First-principles data

formula; space group; system; theory; remark; ¹³C isotropic hyperfine parameter a_iso [MHz]; axial component b of the carbon-13 hyperfine tensor (A∥ = a + 2b) [MHz]
4H-SiC; #186; F–Ti defect pair (F_{C}–Ti_{Si}), 4H polytype, charge 0, spin 1/2, on the hexagonal site of Si and the quasi-cubic site of C, about Cs symmetry, nucleus: C with 4 Si at 1.85 to 1.89 Å, 3.53 Å from the atom with the most spin, mean of 2 alike; r2SCAN on HSE06 geometries; in a test radical the isotropic part was over 25% off the all-electron value; 12.0; 2.10